Simulation summary

| formula | space group | theory | highest piezoelectric coupling k² for thickness-shear vibration [%] | highest e31,f of a substrate-clamped film [C/m2] | maximum piezoelectric energy-harvesting FOM (e31,f)²/(ε_0ε_r) [GPa] |
|---|---|---|---|---|---|
| Sc3MoN4 | I-43m | r2SCAN | 0.0 | 0.00 | 0.0 |